Relaxed structures from a DFT study of Ti substituting for W at the coincidence interface of tetragonal WSi2(110) with Ti-terminated TiN(111)

They can include metastable forms and reference structures, such as a clean host or a free molecule. Learned potentials proposed many of the starting structures, and made any amorphous part.

A periodic cell (N27Si48Ti37W23), relaxed in r2SCAN with the first 30 atoms held:
135
Lattice="9.0291 0 0 4.4596 7.8509 0 1.1133 0.648 23.2139" pbc="T T T"
N 1.393 0.815 18.825
N 4.409 0.815 18.827
N 7.416 0.819 18.832
N 2.883 3.438 18.827
N 5.902 3.44 18.822
N 8.902 3.415 18.766
N 4.371 6.05 18.832
N 7.362 6.061 18.766
N 10.405 6.061 18.758
Ti 8.887 5.177 19.726
Ti 10.403 2.574 19.937
Ti 7.372 7.781 19.937
Ti 4.415 2.574 20.029
Ti 7.415 2.587 19.98
Ti 5.908 5.177 19.98
Ti 11.872 5.18 19.973
Ti 10.364 7.771 19.973
Ti 13.375 7.789 20.056
Si 8.938 2.495 22.19
Si 11.162 3.832 22.215
Si 6.611 3.853 22.22
Si 6.58 6.546 22.19
Si 11.195 6.52 22.194
Si 8.841 7.819 22.215
W 6.651 1.257 22.339
W 4.374 5.169 22.339
W 8.888 5.178 22.281
W 2.152 1.257 22.361
Si 4.374 2.55 22.499
Si 13.404 7.806 22.52
Si 6.668 1.262 1.338
W 8.915 2.57 1.343
Si 6.659 3.88 1.298
Si 11.164 3.877 1.339
Si 4.387 5.181 1.338
Si 8.892 5.179 1.294
W 6.634 6.489 1.343
Si 8.881 7.799 1.339
Si 2.14 1.25 1.396
W 4.417 2.575 1.373
W 11.133 6.484 1.375
Si 13.415 7.812 1.403
W 1.032 0.605 3.634
W 5.546 0.603 3.625
Si 3.294 1.922 3.64
Si 7.8 1.925 3.619
Si 5.524 3.219 3.636
Si 10.029 3.219 3.617
W 3.26 4.531 3.626
W 7.774 4.529 3.617
Si 5.523 5.838 3.619
Si 10.021 5.837 3.627
Si 7.749 7.136 3.617
Si 12.26 7.14 3.63
Si 2.161 1.262 5.903
Si 6.655 1.261 5.904
W 4.404 2.568 5.899
W 8.918 2.566 5.889
Si 6.65 3.875 5.896
Si 11.18 3.875 5.905
Si 4.379 5.17 5.904
Si 8.883 5.174 5.883
W 6.632 6.493 5.889
W 11.146 6.491 5.886
Si 8.887 7.814 5.906
Si 13.407 7.808 5.892
W 1.044 0.611 8.138
W 7.763 4.522 8.137
Si 10.037 5.846 8.127
Si 12.255 7.137 8.123
W 5.545 0.606 8.177
Si 7.789 1.919 8.18
Si 10.045 3.216 8.178
W 3.262 4.528 8.177
Si 5.512 5.831 8.179
Si 7.754 7.152 8.178
Si 3.297 1.923 8.262
Si 5.507 3.209 8.259
Si 8.911 5.191 10.225
Si 13.385 7.794 10.211
W 8.917 2.576 10.388
W 6.641 6.486 10.388
W 11.137 6.486 10.372
Si 2.115 1.235 10.531
Si 6.724 1.185 10.546
Ti 4.404 2.567 10.495
Si 6.667 3.885 10.502
Si 11.146 3.925 10.517
Si 4.348 5.266 10.545
Si 8.915 7.758 10.517
Ti 7.375 2.565 12.742
Ti 5.869 5.154 12.742
Ti 8.878 5.172 12.691
Ti 13.401 7.804 12.675
Ti 10.447 2.565 12.754
Ti 11.918 5.171 12.791
Ti 7.387 7.824 12.754
Ti 10.377 7.817 12.791
Ti 4.4 2.566 13.027
N 8.917 1.685 13.901
N 7.386 4.304 13.895
N 10.407 4.306 13.896
N 5.865 6.928 13.901
N 8.88 6.93 13.896
N 11.899 6.93 13.909
N 2.885 1.683 13.976
N 5.926 1.685 13.973
N 4.387 4.328 13.972
Ti 1.407 0.824 15.11
Ti 7.416 0.82 15.12
Ti 8.906 3.442 15.063
Ti 4.37 6.05 15.121
Ti 10.379 6.046 15.08
Ti 7.388 6.051 15.062
Ti 4.404 0.794 15.167
Ti 2.861 3.444 15.168
Ti 5.918 3.449 15.164
N 8.887 5.177 16.325
N 7.416 2.549 16.365
N 10.404 2.547 16.365
N 4.4 2.566 16.409
N 5.874 5.196 16.365
N 11.912 5.198 16.366
N 7.349 7.795 16.365
N 10.399 7.797 16.366
N 13.389 7.797 16.366
Ti 8.92 1.696 17.602
Ti 7.374 4.296 17.565
Ti 10.423 4.302 17.566
Ti 5.875 6.925 17.603
Ti 8.884 6.945 17.567
Ti 11.882 6.92 17.613
Ti 2.905 1.695 17.651
Ti 5.902 1.691 17.662
Ti 4.382 4.304 17.662

A periodic cell (N27Si48Ti37W23), relaxed in r2SCAN with the first 30 atoms held:
135
Lattice="9.0291 0 0 4.4596 7.8509 0 1.1133 0.648 23.2139" pbc="T T T"
N 1.393 0.815 18.825
N 4.409 0.815 18.827
N 7.416 0.819 18.832
N 2.883 3.438 18.827
N 5.902 3.44 18.822
N 8.902 3.415 18.766
N 4.371 6.05 18.832
N 7.362 6.061 18.766
N 10.405 6.061 18.758
Ti 8.887 5.177 19.726
Ti 10.403 2.574 19.937
Ti 7.372 7.781 19.937
Ti 4.415 2.574 20.029
Ti 7.415 2.587 19.98
Ti 5.908 5.177 19.98
Ti 11.872 5.18 19.973
Ti 10.364 7.771 19.973
Ti 13.375 7.789 20.056
Si 8.938 2.495 22.19
Si 11.162 3.832 22.215
Si 6.611 3.853 22.22
Si 6.58 6.546 22.19
Si 11.195 6.52 22.194
Si 8.841 7.819 22.215
W 6.651 1.257 22.339
W 4.374 5.169 22.339
W 8.888 5.178 22.281
W 2.152 1.257 22.361
Si 4.374 2.55 22.499
Si 13.404 7.806 22.52
Si 6.667 1.263 1.336
W 8.915 2.571 1.343
Si 6.659 3.881 1.296
Si 11.163 3.878 1.337
Si 4.386 5.181 1.336
Si 8.891 5.181 1.291
W 6.633 6.489 1.342
Si 8.88 7.799 1.337
Si 2.139 1.25 1.394
W 4.415 2.578 1.372
W 11.133 6.483 1.374
Si 13.413 7.814 1.401
W 1.031 0.607 3.632
W 5.543 0.606 3.615
Si 3.294 1.92 3.636
Si 7.796 1.926 3.623
Si 5.524 3.218 3.632
Si 10.027 3.222 3.614
W 3.259 4.53 3.631
W 7.772 4.531 3.613
Si 5.52 5.84 3.617
Si 10.018 5.841 3.624
Si 7.749 7.138 3.621
Si 12.257 7.144 3.627
Si 2.152 1.265 5.891
Si 6.649 1.256 5.906
W 4.405 2.565 5.898
W 8.917 2.572 5.885
Si 6.65 3.883 5.883
Si 11.173 3.878 5.91
Si 4.378 5.176 5.908
Si 8.883 5.176 5.88
W 6.627 6.496 5.886
W 11.142 6.496 5.874
Si 8.892 7.815 5.907
Si 13.405 7.808 5.888
W 1.039 0.621 8.142
W 7.755 4.53 8.143
Si 10.031 5.868 8.12
Si 12.236 7.15 8.114
Ti 5.54 0.616 8.23
Si 3.29 1.916 8.226
Si 7.771 1.915 8.172
Si 5.517 3.213 8.222
Si 10.037 3.227 8.178
W 3.256 4.536 8.172
Si 5.505 5.843 8.179
Si 7.767 7.165 8.174
Si 8.911 5.202 10.223
Si 13.37 7.797 10.204
W 4.388 2.593 10.448
W 8.912 2.589 10.394
W 6.628 6.496 10.395
W 11.13 6.497 10.381
Si 2.086 1.234 10.537
Si 6.674 3.905 10.509
Si 11.142 3.92 10.506
Si 4.351 5.263 10.53
Si 6.696 1.213 10.588
Si 8.902 7.799 10.565
Ti 5.872 5.162 12.748
Ti 8.877 5.178 12.691
Ti 13.401 7.804 12.669
Ti 7.383 2.57 12.758
Ti 10.436 2.566 12.758
Ti 11.916 5.17 12.785
Ti 7.38 7.824 12.765
Ti 10.385 7.801 12.82
Ti 4.406 2.558 13.002
N 8.918 1.691 13.902
N 7.388 4.309 13.906
N 10.406 4.306 13.903
N 5.87 6.923 13.901
N 8.876 6.926 13.914
N 11.9 6.924 13.915
N 2.884 1.682 13.97
N 5.931 1.681 13.972
N 4.386 4.325 13.964
Ti 1.404 0.823 15.116
Ti 7.419 0.819 15.132
Ti 8.906 3.44 15.07
Ti 4.367 6.049 15.125
Ti 10.384 6.043 15.088
Ti 7.386 6.051 15.072
Ti 4.406 0.799 15.165
Ti 2.867 3.438 15.158
Ti 5.915 3.444 15.16
N 8.888 5.177 16.327
N 7.415 2.549 16.367
N 10.407 2.548 16.365
N 4.4 2.565 16.405
N 5.874 5.193 16.366
N 11.912 5.194 16.367
N 7.351 7.797 16.367
N 10.398 7.797 16.37
N 13.39 7.796 16.367
Ti 2.905 1.695 17.65
Ti 8.92 1.694 17.605
Ti 7.374 4.296 17.57
Ti 10.423 4.302 17.57
Ti 5.874 6.925 17.605
Ti 8.884 6.944 17.572
Ti 11.884 6.921 17.616
Ti 5.902 1.691 17.663
Ti 4.382 4.303 17.66

A periodic cell (N27Si48Ti37W23), relaxed in r2SCAN with the first 30 atoms held:
135
Lattice="9.0291 0 0 4.4596 7.8509 0 1.1133 0.648 23.2139" pbc="T T T"
N 1.393 0.815 18.825
N 4.409 0.815 18.827
N 7.416 0.819 18.832
N 2.883 3.438 18.827
N 5.902 3.44 18.822
N 8.902 3.415 18.766
N 4.371 6.05 18.832
N 7.362 6.061 18.766
N 10.405 6.061 18.758
Ti 8.887 5.177 19.726
Ti 10.403 2.574 19.937
Ti 7.372 7.781 19.937
Ti 4.415 2.574 20.029
Ti 7.415 2.587 19.98
Ti 5.908 5.177 19.98
Ti 11.872 5.18 19.973
Ti 10.364 7.771 19.973
Ti 13.375 7.789 20.056
Si 8.938 2.495 22.19
Si 11.162 3.832 22.215
Si 6.611 3.853 22.22
Si 6.58 6.546 22.19
Si 11.195 6.52 22.194
Si 8.841 7.819 22.215
W 6.651 1.257 22.339
W 4.374 5.169 22.339
W 8.888 5.178 22.281
W 2.152 1.257 22.361
Si 4.374 2.55 22.499
Si 13.404 7.806 22.52
Si 6.668 1.262 1.337
W 8.914 2.572 1.341
Si 6.659 3.88 1.297
Si 11.165 3.877 1.338
Si 4.387 5.181 1.337
Si 8.892 5.18 1.293
W 6.635 6.487 1.341
Si 8.881 7.799 1.338
Si 2.141 1.25 1.396
W 4.418 2.576 1.371
W 11.132 6.484 1.373
Si 13.414 7.812 1.403
W 1.033 0.605 3.625
W 5.546 0.604 3.62
Si 3.292 1.92 3.646
Si 7.801 1.922 3.617
Si 5.524 3.219 3.635
Si 10.032 3.218 3.617
W 3.261 4.53 3.62
W 7.775 4.529 3.621
Si 5.521 5.84 3.617
Si 10.022 5.838 3.627
Si 7.75 7.139 3.617
Si 12.263 7.142 3.635
Si 2.151 1.256 5.915
Si 6.656 1.261 5.9
W 4.408 2.57 5.893
W 8.918 2.568 5.886
Si 6.652 3.876 5.893
Si 11.18 3.878 5.904
Si 4.38 5.17 5.901
Si 8.89 5.178 5.889
W 6.634 6.491 5.886
W 11.144 6.49 5.875
Si 8.89 7.812 5.904
Si 13.409 7.809 5.894
Ti 1.054 0.616 8.147
W 7.761 4.521 8.146
Si 10.045 5.851 8.124
Si 12.283 7.153 8.113
W 5.55 0.609 8.179
Si 3.268 1.906 8.227
Si 7.804 1.907 8.178
Si 5.519 3.216 8.22
Si 10.049 3.211 8.18
W 3.267 4.531 8.179
Si 5.51 5.849 8.178
Si 7.752 7.157 8.18
Si 8.921 5.196 10.226
Si 13.393 7.799 10.191
W 8.917 2.575 10.395
W 6.64 6.487 10.394
W 11.136 6.485 10.379
Si 2.086 1.218 10.542
Si 6.716 1.195 10.546
W 4.407 2.568 10.453
Si 6.674 3.889 10.502
Si 11.159 3.912 10.518
Si 4.352 5.254 10.546
Si 8.91 7.776 10.518
Ti 7.381 2.569 12.748
Ti 5.875 5.157 12.748
Ti 8.878 5.173 12.697
Ti 13.396 7.802 12.668
Ti 10.444 2.562 12.76
Ti 11.915 5.172 12.793
Ti 7.383 7.823 12.759
Ti 10.377 7.814 12.794
Ti 4.401 2.568 13.005
N 8.917 1.692 13.9
N 7.388 4.305 13.905
N 10.405 4.307 13.903
N 5.871 6.925 13.9
N 8.88 6.927 13.903
N 11.895 6.929 13.907
N 2.883 1.683 13.971
N 5.925 1.685 13.969
N 4.387 4.328 13.968
Ti 1.405 0.823 15.114
Ti 7.417 0.819 15.123
Ti 8.906 3.442 15.071
Ti 10.384 6.049 15.082
Ti 4.37 6.051 15.123
Ti 7.388 6.052 15.07
Ti 4.402 0.798 15.162
Ti 2.865 3.441 15.162
Ti 5.919 3.45 15.16
N 8.889 5.178 16.326
N 7.414 2.549 16.366
N 10.407 2.548 16.366
N 4.4 2.566 16.406
N 5.874 5.195 16.366
N 11.912 5.196 16.367
N 7.351 7.797 16.366
N 10.397 7.798 16.367
N 13.388 7.797 16.366
Ti 8.92 1.695 17.603
Ti 7.373 4.296 17.57
Ti 10.423 4.303 17.569
Ti 5.874 6.925 17.604
Ti 8.884 6.944 17.57
Ti 11.883 6.921 17.615
Ti 2.904 1.695 17.65
Ti 5.902 1.691 17.66
Ti 4.382 4.304 17.66

A periodic cell (N27Si48Ti37W23), relaxed in r2SCAN with the first 30 atoms held:
135
Lattice="9.0291 0 0 4.4596 7.8509 0 1.1133 0.648 23.2139" pbc="T T T"
N 1.393 0.815 18.825
N 4.409 0.815 18.827
N 7.416 0.819 18.832
N 2.883 3.438 18.827
N 5.902 3.44 18.822
N 8.902 3.415 18.766
N 4.371 6.05 18.832
N 7.362 6.061 18.766
N 10.405 6.061 18.758
Ti 8.887 5.177 19.726
Ti 10.403 2.574 19.937
Ti 7.372 7.781 19.937
Ti 4.415 2.574 20.029
Ti 7.415 2.587 19.98
Ti 5.908 5.177 19.98
Ti 11.872 5.18 19.973
Ti 10.364 7.771 19.973
Ti 13.375 7.789 20.056
Si 8.938 2.495 22.19
Si 11.162 3.832 22.215
Si 6.611 3.853 22.22
Si 6.58 6.546 22.19
Si 11.195 6.52 22.194
Si 8.841 7.819 22.215
W 6.651 1.257 22.339
W 4.374 5.169 22.339
W 8.888 5.178 22.281
W 2.152 1.257 22.361
Si 4.374 2.55 22.499
Si 13.404 7.806 22.52
Si 6.667 1.262 1.337
W 8.916 2.568 1.341
Si 6.659 3.88 1.298
Si 11.164 3.877 1.338
Si 4.387 5.18 1.337
Si 8.892 5.179 1.294
W 6.633 6.491 1.341
Si 8.882 7.798 1.338
Si 2.14 1.25 1.396
W 4.417 2.575 1.371
W 11.133 6.484 1.373
Si 13.414 7.812 1.403
W 1.032 0.605 3.639
W 5.546 0.604 3.62
Si 3.294 1.922 3.639
Si 7.797 1.927 3.619
Si 5.527 3.221 3.642
Si 10.028 3.223 3.615
W 3.26 4.53 3.62
W 7.774 4.529 3.606
Si 5.524 5.834 3.619
Si 10.019 5.836 3.633
Si 7.752 7.133 3.615
Si 12.26 7.14 3.63
Si 2.161 1.261 5.901
Si 6.657 1.257 5.903
W 4.403 2.566 5.892
W 8.92 2.565 5.886
Si 6.661 3.881 5.907
Si 11.181 3.875 5.903
Si 4.378 5.173 5.903
Si 8.882 5.173 5.886
W 6.633 6.494 5.886
W 11.149 6.493 5.875
Si 8.888 7.814 5.904
Si 13.403 7.805 5.897
W 1.048 0.613 8.144
Si 10.011 5.83 8.119
Si 12.249 7.132 8.119
W 5.543 0.604 8.178
Si 3.29 1.919 8.226
Si 7.789 1.924 8.181
Si 5.541 3.228 8.223
Si 10.033 3.228 8.179
W 3.261 4.526 8.178
Ti 7.756 4.517 8.15
Si 5.517 5.828 8.181
Si 7.76 7.135 8.178
Si 8.903 5.186 10.213
Si 13.375 7.788 10.209
W 8.92 2.577 10.395
W 6.643 6.489 10.395
W 11.14 6.487 10.378
Si 2.104 1.229 10.531
Si 6.714 1.196 10.544
W 4.404 2.566 10.455
Si 6.691 3.899 10.512
Si 11.159 3.912 10.521
Si 4.353 5.251 10.543
Si 8.91 7.774 10.52
Ti 7.376 2.571 12.749
Ti 5.874 5.151 12.749
Ti 8.884 5.176 12.691
Ti 13.4 7.804 12.676
Ti 10.442 2.56 12.76
Ti 11.915 5.173 12.795
Ti 7.38 7.822 12.759
Ti 10.378 7.814 12.795
Ti 4.396 2.565 13.007
N 8.917 1.692 13.899
N 7.39 4.306 13.904
N 10.405 4.305 13.903
N 5.871 6.925 13.899
N 8.878 6.928 13.903
N 11.897 6.929 13.91
N 2.882 1.682 13.975
N 5.923 1.683 13.968
N 4.385 4.327 13.968
Ti 1.405 0.822 15.117
Ti 7.415 0.82 15.125
Ti 8.904 3.441 15.068
Ti 4.371 6.049 15.126
Ti 10.384 6.049 15.081
Ti 7.386 6.051 15.068
Ti 4.403 0.797 15.162
Ti 2.863 3.442 15.162
Ti 5.914 3.447 15.161
N 8.888 5.178 16.326
N 7.414 2.549 16.366
N 10.405 2.547 16.366
N 4.399 2.565 16.406
N 5.874 5.194 16.366
N 11.911 5.196 16.367
N 7.35 7.797 16.366
N 10.397 7.798 16.367
N 13.388 7.797 16.366
Ti 8.92 1.695 17.605
Ti 7.372 4.296 17.569
Ti 10.422 4.302 17.569
Ti 5.874 6.925 17.605
Ti 8.883 6.944 17.569
Ti 11.883 6.92 17.614
Ti 2.905 1.695 17.65
Ti 5.902 1.691 17.662
Ti 4.382 4.304 17.661

A periodic cell (N27Si48Ti37W23), relaxed in r2SCAN with the first 30 atoms held:
135
Lattice="9.0291 0 0 4.4596 7.8509 0 1.1133 0.648 23.2139" pbc="T T T"
N 1.393 0.815 18.825
N 4.409 0.815 18.827
N 7.416 0.819 18.832
N 2.883 3.438 18.827
N 5.902 3.44 18.822
N 8.902 3.415 18.766
N 4.371 6.05 18.832
N 7.362 6.061 18.766
N 10.405 6.061 18.758
Ti 8.887 5.177 19.726
Ti 10.403 2.574 19.937
Ti 7.372 7.781 19.937
Ti 4.415 2.574 20.029
Ti 7.415 2.587 19.98
Ti 5.908 5.177 19.98
Ti 11.872 5.18 19.973
Ti 10.364 7.771 19.973
Ti 13.375 7.789 20.056
Si 8.938 2.495 22.19
Si 11.162 3.832 22.215
Si 6.611 3.853 22.22
Si 6.58 6.546 22.19
Si 11.195 6.52 22.194
Si 8.841 7.819 22.215
W 6.651 1.257 22.339
W 4.374 5.169 22.339
W 8.888 5.178 22.281
W 2.152 1.257 22.361
Si 4.374 2.55 22.499
Si 13.404 7.806 22.52
Si 6.667 1.261 1.338
W 8.914 2.57 1.342
Si 6.659 3.88 1.297
Si 11.164 3.877 1.339
Si 4.386 5.18 1.338
Si 8.891 5.179 1.293
W 6.633 6.488 1.343
Si 8.881 7.798 1.339
Si 2.14 1.249 1.396
W 4.417 2.575 1.371
W 11.132 6.484 1.373
Si 13.414 7.812 1.403
W 1.031 0.606 3.634
W 5.545 0.602 3.623
Si 3.294 1.92 3.638
Si 7.799 1.924 3.618
Si 5.522 3.218 3.634
Si 10.027 3.219 3.616
W 3.259 4.529 3.623
W 7.774 4.526 3.616
Si 5.522 5.837 3.62
Si 10.02 5.837 3.626
Si 7.748 7.134 3.618
Si 12.259 7.138 3.629
Si 2.159 1.256 5.895
Si 6.655 1.258 5.904
W 4.403 2.566 5.895
W 8.916 2.565 5.896
Si 6.65 3.878 5.888
Si 11.177 3.874 5.905
Si 4.38 5.172 5.91
Si 8.881 5.176 5.882
W 6.631 6.491 5.888
W 11.144 6.49 5.878
Si 8.884 7.808 5.912
Si 13.406 7.804 5.89
W 1.047 0.611 8.143
W 7.755 4.519 8.146
Si 10.037 5.845 8.12
Si 12.25 7.134 8.115
W 5.547 0.608 8.164
Si 3.286 1.914 8.229
Si 7.786 1.911 8.185
Si 5.516 3.215 8.226
Si 10.045 3.22 8.183
W 3.257 4.522 8.164
Si 5.509 5.84 8.203
Si 7.755 7.141 8.204
Si 8.916 5.191 10.224
Si 13.377 7.786 10.208
W 4.401 2.566 10.45
W 8.915 2.573 10.39
Ti 6.641 6.484 10.427
W 11.136 6.485 10.368
Si 2.092 1.22 10.542
Si 6.71 1.194 10.538
Si 6.678 3.892 10.517
Si 11.159 3.912 10.511
Si 4.363 5.265 10.546
Si 8.896 7.762 10.524
Ti 7.383 2.561 12.746
Ti 5.873 5.138 12.742
Ti 8.876 5.179 12.696
Ti 13.395 7.804 12.677
Ti 10.447 2.568 12.757
Ti 11.915 5.166 12.79
Ti 7.388 7.835 12.752
Ti 10.381 7.816 12.79
Ti 4.399 2.566 13.009
N 8.919 1.694 13.9
N 7.392 4.302 13.903
N 10.401 4.308 13.897
N 5.868 6.926 13.891
N 8.881 6.928 13.904
N 11.895 6.926 13.908
N 2.885 1.682 13.976
N 5.924 1.684 13.968
N 4.388 4.326 13.971
Ti 1.405 0.822 15.112
Ti 7.415 0.818 15.122
Ti 8.906 3.442 15.072
Ti 4.372 6.05 15.12
Ti 10.385 6.047 15.084
Ti 7.382 6.054 15.064
Ti 4.403 0.795 15.161
Ti 2.863 3.442 15.165
Ti 5.918 3.449 15.162
N 8.889 5.179 16.326
N 7.415 2.548 16.366
N 10.406 2.546 16.366
N 4.4 2.565 16.407
N 5.875 5.194 16.365
N 11.913 5.197 16.367
N 7.351 7.796 16.366
N 10.398 7.798 16.367
N 13.388 7.796 16.365
Ti 2.904 1.695 17.649
Ti 8.92 1.697 17.604
Ti 7.373 4.297 17.569
Ti 10.423 4.302 17.569
Ti 5.876 6.925 17.603
Ti 8.884 6.944 17.569
Ti 11.882 6.92 17.615
Ti 5.903 1.691 17.662
Ti 4.382 4.304 17.66

A periodic cell (N27Si48Ti37W23), relaxed in r2SCAN with the first 30 atoms held:
135
Lattice="9.0291 0 0 4.4596 7.8509 0 1.1133 0.648 23.2139" pbc="T T T"
N 1.393 0.815 18.825
N 4.409 0.815 18.827
N 7.416 0.819 18.832
N 2.883 3.438 18.827
N 5.902 3.44 18.822
N 8.902 3.415 18.766
N 4.371 6.05 18.832
N 7.362 6.061 18.766
N 10.405 6.061 18.758
Ti 8.887 5.177 19.726
Ti 10.403 2.574 19.937
Ti 7.372 7.781 19.937
Ti 4.415 2.574 20.029
Ti 7.415 2.587 19.98
Ti 5.908 5.177 19.98
Ti 11.872 5.18 19.973
Ti 10.364 7.771 19.973
Ti 13.375 7.789 20.056
Si 8.938 2.495 22.19
Si 11.162 3.832 22.215
Si 6.611 3.853 22.22
Si 6.58 6.546 22.19
Si 11.195 6.52 22.194
Si 8.841 7.819 22.215
W 6.651 1.257 22.339
W 4.374 5.169 22.339
W 8.888 5.178 22.281
W 2.152 1.257 22.361
Si 4.374 2.55 22.499
Si 13.404 7.806 22.52
Si 6.667 1.262 1.337
W 8.914 2.57 1.342
Si 6.659 3.881 1.298
Si 11.164 3.877 1.339
Si 4.386 5.181 1.337
Si 8.891 5.18 1.293
W 6.633 6.489 1.342
Si 8.881 7.799 1.339
Si 2.139 1.25 1.396
W 4.417 2.576 1.371
W 11.132 6.484 1.375
Si 13.414 7.812 1.403
W 1.031 0.605 3.634
W 5.543 0.606 3.623
Si 3.293 1.922 3.638
Si 7.799 1.925 3.618
Si 5.522 3.219 3.634
Si 10.027 3.22 3.615
W 3.26 4.528 3.623
W 7.772 4.529 3.616
Si 5.521 5.839 3.618
Si 10.02 5.838 3.629
Si 7.748 7.135 3.615
Si 12.259 7.14 3.631
Si 2.155 1.259 5.895
Si 6.656 1.256 5.902
W 4.403 2.568 5.905
W 8.917 2.567 5.889
Si 6.653 3.878 5.887
Si 11.175 3.879 5.904
Si 4.376 5.175 5.902
Si 8.885 5.176 5.891
W 6.631 6.493 5.889
W 11.144 6.492 5.875
Si 8.888 7.809 5.904
Si 13.403 7.806 5.9
W 1.047 0.615 8.139
W 7.755 4.519 8.139
Si 10.043 5.851 8.145
Si 12.244 7.132 8.14
W 5.545 0.604 8.171
Si 3.28 1.915 8.235
Si 7.793 1.914 8.18
Si 5.521 3.219 8.228
Si 10.039 3.222 8.18
W 3.259 4.531 8.171
Si 5.508 5.839 8.18
Si 7.755 7.146 8.18
Si 8.927 5.201 10.222
Si 13.36 7.781 10.21
W 4.404 2.569 10.445
W 8.915 2.576 10.393
W 6.639 6.487 10.393
Ti 11.136 6.487 10.417
Si 2.088 1.22 10.541
Si 6.707 1.192 10.542
Si 6.684 3.896 10.511
Si 11.165 3.914 10.523
Si 4.345 5.251 10.541
Si 8.913 7.782 10.523
Ti 7.376 2.573 12.748
Ti 5.876 5.151 12.747
Ti 8.877 5.172 12.699
Ti 13.411 7.811 12.685
Ti 10.438 2.558 12.759
Ti 11.915 5.168 12.783
Ti 7.375 7.821 12.759
Ti 10.374 7.816 12.783
Ti 4.399 2.566 13.004
N 8.916 1.695 13.903
N 7.389 4.306 13.901
N 10.402 4.304 13.903
N 5.873 6.923 13.903
N 8.876 6.927 13.903
N 11.9 6.932 13.903
N 2.885 1.684 13.973
N 5.923 1.681 13.968
N 4.383 4.328 13.967
Ti 1.404 0.823 15.115
Ti 7.415 0.82 15.122
Ti 8.903 3.44 15.075
Ti 4.37 6.05 15.123
Ti 7.384 6.05 15.075
Ti 10.386 6.051 15.075
Ti 4.405 0.797 15.159
Ti 2.865 3.444 15.159
Ti 5.916 3.449 15.162
N 8.889 5.179 16.327
N 7.414 2.548 16.367
N 10.407 2.549 16.366
N 4.398 2.565 16.404
N 5.872 5.195 16.367
N 11.911 5.196 16.366
N 7.352 7.797 16.366
N 10.396 7.797 16.366
N 13.387 7.797 16.366
Ti 8.92 1.695 17.605
Ti 7.372 4.296 17.57
Ti 10.422 4.303 17.569
Ti 5.875 6.925 17.605
Ti 8.885 6.944 17.57
Ti 11.882 6.92 17.613
Ti 2.904 1.695 17.651
Ti 5.903 1.691 17.66
Ti 4.383 4.304 17.66

A slab (N27Si48Ti37W23, net moment 5.3 μB), relaxed in r2SCAN with the first 30 atoms held:
135
Lattice="9.0291 0 0 4.4596 7.8509 0 0 0 33.88" pbc="T T F"
N 1.391 0.818 12.52
N 4.408 0.818 12.522
N 7.414 0.821 12.527
N 2.881 3.44 12.522
N 5.901 3.442 12.517
N 8.901 3.417 12.461
N 4.369 6.053 12.527
N 7.361 6.063 12.461
N 10.404 6.063 12.454
Ti 8.886 5.18 13.422
Ti 10.402 2.576 13.632
Ti 7.371 7.783 13.632
Ti 4.413 2.576 13.725
Ti 7.414 2.59 13.675
Ti 5.907 5.179 13.675
Ti 11.871 5.183 13.668
Ti 10.363 7.774 13.668
Ti 13.374 7.792 13.751
Si 8.937 2.497 15.885
Si 11.16 3.834 15.91
Si 6.61 3.855 15.916
Si 6.579 6.549 15.885
Si 11.193 6.523 15.89
Si 8.839 7.822 15.91
W 6.65 1.259 16.034
W 4.373 5.172 16.034
W 8.887 5.18 15.976
W 2.151 1.26 16.056
Si 4.372 2.553 16.194
Si 13.402 7.808 16.215
Ti 4.402 2.57 6.504
Ti 7.402 2.568 6.502
Ti 10.422 2.564 6.503
Ti 5.883 5.18 6.502
Ti 8.898 5.187 6.503
Ti 11.905 5.185 6.503
Ti 7.37 7.808 6.503
Ti 10.382 7.803 6.503
Ti 13.393 7.803 6.501
N 2.9 1.696 7.611
N 5.909 1.694 7.612
N 8.916 1.693 7.607
N 4.384 4.313 7.611
N 7.394 4.312 7.606
N 10.406 4.31 7.604
N 5.869 6.929 7.607
N 8.88 6.932 7.604
N 11.895 6.931 7.609
Ti 1.398 0.822 8.82
Ti 4.408 0.823 8.82
Ti 7.418 0.823 8.826
Ti 2.886 3.439 8.82
Ti 5.894 3.438 8.82
Ti 8.904 3.436 8.802
Ti 4.372 6.056 8.826
Ti 7.378 6.057 8.802
Ti 10.393 6.057 8.802
N 8.891 5.183 10.043
N 4.398 2.568 10.084
N 7.403 2.555 10.064
N 10.416 2.555 10.064
N 5.871 5.187 10.064
N 11.913 5.187 10.065
N 7.36 7.807 10.064
N 10.388 7.808 10.065
N 13.386 7.799 10.071
Ti 2.906 1.699 11.334
Ti 5.899 1.695 11.347
Ti 8.918 1.697 11.312
Ti 4.38 4.303 11.348
Ti 7.372 4.299 11.268
Ti 10.421 4.304 11.269
Ti 5.874 6.928 11.312
Ti 8.883 6.947 11.269
Ti 11.88 6.923 11.316
Si 5.533 0.598 18.247
Si 7.779 1.912 18.246
Si 3.245 4.527 18.246
Si 7.77 4.53 18.206
Si 5.499 5.831 18.245
Si 10.004 5.831 18.202
Si 1.035 0.61 18.312
Si 3.252 1.9 18.304
W 5.529 3.225 18.281
W 10.026 3.219 18.251
W 7.745 7.139 18.251
W 12.244 7.134 18.282
W 2.143 1.254 20.543
W 6.657 1.252 20.534
Si 4.402 2.57 20.547
Si 8.909 2.573 20.526
Si 6.638 3.871 20.542
Si 11.141 3.871 20.522
W 4.37 5.182 20.53
W 8.886 5.179 20.524
Si 6.631 6.487 20.524
Si 11.132 6.487 20.539
Si 8.863 7.787 20.523
Si 13.371 7.79 20.541
Si 1.021 0.601 22.801
Si 5.536 0.607 22.809
Si 3.27 1.909 22.817
Si 7.771 1.909 22.809
W 5.515 3.22 22.796
W 10.031 3.215 22.793
Si 3.255 4.527 22.802
Si 7.764 4.525 22.807
Si 5.49 5.828 22.802
Si 10.003 5.829 22.794
W 7.743 7.141 22.793
W 12.255 7.143 22.802
W 2.141 1.244 25.036
W 8.895 5.175 25.034
W 6.641 1.279 25.07
Si 4.41 2.581 25.131
Si 8.925 2.567 25.088
Si 6.614 3.864 25.13
Si 11.156 3.866 25.076
W 4.375 5.173 25.061
Si 6.622 6.482 25.076
Si 11.135 6.499 25.081
Si 8.853 7.78 25.089
Si 13.371 7.8 25.082
W 10.1 3.209 27.217
W 7.715 7.076 27.218
W 12.225 7.198 27.202
Si 3.271 1.786 27.299
Si 7.866 4.46 27.298
Si 1.047 0.622 27.373
Si 5.529 0.57 27.373
Si 7.807 1.896 27.372
Si 3.237 4.671 27.384
Si 9.976 5.819 27.373
Si 5.373 5.915 27.384
Ti 5.517 3.212 27.453
